First-principles data

[band alignment (HSE06, as a correction to r2SCAN)] Gd2MgZrO6 (R3), (11-20) surface (remark: about 0.4 eV less on a face of like energy): barrier for holes from GaAs by HSE06 = 1.94 eV, limiting barrier from GaAs by HSE06 at the most stable face = 1.94 eV
[band alignment (HSE06, as a correction to r2SCAN)] La2WO6 (#19), (102) facet, against: GaAs (remark: about 0.5 eV more on a face of like energy): barrier for holes from GaAs by HSE06 = 1.62 eV